Crystal  Theory  Remark  Result
one HCl molecule on free-standing monolayer h-BN with a triangular nine-atom hole (six B and three N) whose 9 rim atoms each carry one H  HSE06-D3(BJ) on r²SCAN+rVV10 geometries  r2SCAN+rVV10 missed its lab check on the few such cases measured; Cl comes free of the sheet; one such state, which may not be the lowest  energy relative to the free gas (dissociated) -0.51 eV
isolated Ne atom on suspended monolayer h-BN with one B monovacancy  r²SCAN+rVV10  r2SCAN+rVV10 missed its lab check on the few such cases measured  permeation transition-state energy relative to the gas phase 2.92 eV; adsorption energy E$_{ads}$ in the physisorbed state (negative when bound) -0.059 eV; activation barrier E$_{a}$ for the physisorbed species to penetrate the sheet 2.98 eV
single HF molecule on a suspended graphene membrane with one hydrogen-passivated pore (six atoms of one ring removed, 6 edge sites, one H per site)  rev-vdW-DF2 on r²SCAN+rVV10 geometries  r2SCAN+rVV10 missed its lab check on the few such cases measured; partly strain, at r2SCAN+rVV10's lattice constant  permeation transition-state energy relative to the gas phase 0.75 eV; activation barrier E$_{a}$ for the physisorbed species to penetrate the sheet 0.95 eV